Q: What does HSE06 give for Hf$_2$ZrNi$_4$Sb$_4$ (hafnium zirconium nickel antimonide) [#121]?
A: The calculated E$_{gap}$ is 0.87 eV.